First-principles data

r2SCAN+U predicts that Ca₂AgNi₂V₂O₈(AsO₄) (P2₁/c, monoclinic) (remark: the magnetic order is undecided) has a maximum local magnetic moment of 1.71 Bohr magnetons, a Js of 0.00 T and an energy of the lowest non-ferromagnetic order relative to the ferromagnetic state of 0.0 meV per magnetic atom.
r2SCAN+rVV10 gives BaPr₃Cu₄ (P6̄m2, hexagonal) (remark: 4f moments left out) a maximum local magnetic moment of 0.04 Bohr magnetons, a Js of 0.02 T and a magnitude of the spin polarization at the Fermi level of 9 %.
r2SCAN+U gives AlCrF6 (P312) (remark: the magnetic order is undecided) a maximum local magnetic moment of 2.42 Bohr magnetons, a Js of 0.42 T and an energy of the lowest non-ferromagnetic order relative to the ferromagnetic state of -0.1 meV per magnetic atom.
DFT-r2SCAN gives Mn₂FeCo₃AlSi (Pmm2, orthorhombic) a maximum local magnetic moment of 3.19 Bohr magnetons, a Js of 1.03 T and a magnitude of the spin polarization at the Fermi level of 100 %.